Calculated properties

Task: estimate the DFT (PBEsol) result for HfZr2Ni4Ge2Si2 (Immm).
Answer: longitudinal sound speed in the polycrystalline material 6.173 km/s, polycrystalline transverse sound velocity 3.573 km/s and elastic Debye temperature θD 487.4 K

Q: What does WC give for ZnCdO4 (P21/c)?
A: The longitudinal sound speed in the polycrystalline material is 5.758 km/s, the polycrystalline transverse sound velocity is 2.833 km/s and the elastic Debye temperature θD is 426.2 K.

Q: What does DFT (PBEsol) give for ZrSe2 (Fd-3m)?
A: The longitudinal sound speed in the polycrystalline material is 3.508 km/s, the polycrystalline transverse sound velocity is 2.052 km/s and the elastic Debye temperature θD is 231.9 K.

Task: estimate the PET-MAD-S 1.6 (machine-learned potential) result for Sr2PdAg (Fm-3m).
Answer: longitudinal sound speed in the polycrystalline material 3.256 km/s, polycrystalline transverse sound velocity 1.632 km/s and elastic Debye temperature θD 181.2 K

Q: What does MACE-MPA-0 (machine-learned potential) give for PtGe2 (platinum digermanide) (Fm-3m)?
A: The longitudinal sound speed in the polycrystalline material is 3.957 km/s, the polycrystalline transverse sound velocity is 1.701 km/s and the elastic Debye temperature θD is 215.8 K.

Task: estimate the DFT (PBEsol) result for VMn2Zn (P4/mmm) (remark: doubtful).
Answer: longitudinal sound speed in the polycrystalline material 6.170 km/s, polycrystalline transverse sound velocity 3.470 km/s and elastic Debye temperature θD 501.8 K

Task: estimate the DFT (PBEsol) result for ScCr2Te4 (C2/m).
Answer: longitudinal sound speed in the polycrystalline material 3.743 km/s, polycrystalline transverse sound velocity 2.184 km/s and elastic Debye temperature θD 246.8 K

Q: What does rigid-ion Morse (force field) give for Ba3CaO4 (Pm-3m)?
A: The longitudinal sound speed in the polycrystalline material is 4.364 km/s, the polycrystalline transverse sound velocity is 2.424 km/s and the elastic Debye temperature θD is 299.9 K.

Task: estimate the PET-MAD-S 1.6 (machine-learned potential) result for Sc6Ga2N (Fm-3m).
Answer: longitudinal sound speed in the polycrystalline material 5.848 km/s, polycrystalline transverse sound velocity 3.178 km/s and elastic Debye temperature θD 396.9 K

Task: estimate the DFT (PBEsol) result for HfTi3Mo4N4 (I4mm).
Answer: longitudinal sound speed in the polycrystalline material 7.200 km/s, polycrystalline transverse sound velocity 4.024 km/s and elastic Debye temperature θD 583.3 K

Task: estimate the EAM (force field) result for MgZrPtAg (F-43m).
Answer: longitudinal sound speed in the polycrystalline material 4.539 km/s, polycrystalline transverse sound velocity 1.931 km/s and elastic Debye temperature θD 245.1 K

Task: estimate the DFT (PBEsol) result for antiperovskite Na3SeH.
Answer: longitudinal sound speed in the polycrystalline material 4.579 km/s, polycrystalline transverse sound velocity 2.821 km/s and elastic Debye temperature θD 352.2 K

Q: What does PET-MAD-S 1.6 (machine-learned potential) give for Al7GaN4P4 (P1)?
A: The longitudinal sound speed in the polycrystalline material is 8.663 km/s, the polycrystalline transverse sound velocity is 4.989 km/s and the elastic Debye temperature θD is 671.5 K.

Q: What does DFT (PBEsol) give for InAl4As3Sb2 (C2)?
A: The longitudinal sound speed in the polycrystalline material is 4.869 km/s, the polycrystalline transverse sound velocity is 2.711 km/s and the elastic Debye temperature θD is 302.6 K.

Task: estimate the DFT (PBEsol) result for V2HfMoO8 (Cmm2).
Answer: longitudinal sound speed in the polycrystalline material 7.685 km/s, polycrystalline transverse sound velocity 4.055 km/s and elastic Debye temperature θD 613.3 K

Task: estimate the PBE0 result for CsTiTeSe (Cc).
Answer: longitudinal sound speed in the polycrystalline material 2.142 km/s, polycrystalline transverse sound velocity 1.125 km/s and elastic Debye temperature θD 109.4 K

Q: What does DFT (PBEsol) give for W2IrRh3Al2 (I4mm)?
A: The longitudinal sound speed in the polycrystalline material is 5.902 km/s, the polycrystalline transverse sound velocity is 3.379 km/s and the elastic Debye temperature θD is 465.6 K.

Task: estimate the DFT (PBEsol) result for Al5AsSb4 (Imm2).
Answer: longitudinal sound speed in the polycrystalline material 4.837 km/s, polycrystalline transverse sound velocity 2.712 km/s and elastic Debye temperature θD 296.6 K

Task: estimate the r2SCAN meta-GGA result for CoPtCu2 (P4mm).
Answer: longitudinal sound speed in the polycrystalline material 4.709 km/s, polycrystalline transverse sound velocity 2.370 km/s and elastic Debye temperature θD 341.4 K

Q: What does DFT (PBEsol) give for Hf3TiRh4Si4 (Pm)?
A: The longitudinal sound speed in the polycrystalline material is 5.818 km/s, the polycrystalline transverse sound velocity is 3.209 km/s and the elastic Debye temperature θD is 430.8 K.

Task: estimate the DFT (PBEsol) result for Ga4AlN3P2 (C2).
Answer: longitudinal sound speed in the polycrystalline material 6.974 km/s, polycrystalline transverse sound velocity 3.946 km/s and elastic Debye temperature θD 538.8 K

Task: estimate the DFT (PBEsol) result for In2AlGa2P3S3 (Pmm2).
Answer: longitudinal sound speed in the polycrystalline material 4.516 km/s, polycrystalline transverse sound velocity 2.476 km/s and elastic Debye temperature θD 289.5 K

Q: What does PET-OMAD-S (machine-learned potential) give for In4B4P2SbAs5 (I-42m)?
A: The longitudinal sound speed in the polycrystalline material is 4.944 km/s, the polycrystalline transverse sound velocity is 2.693 km/s and the elastic Debye temperature θD is 328.9 K.

Q: What does PET-OMat-S (machine-learned potential) give for InAl3Ga2PAs5 (Cm)?
A: The longitudinal sound speed in the polycrystalline material is 5.144 km/s, the polycrystalline transverse sound velocity is 2.965 km/s and the elastic Debye temperature θD is 339.5 K.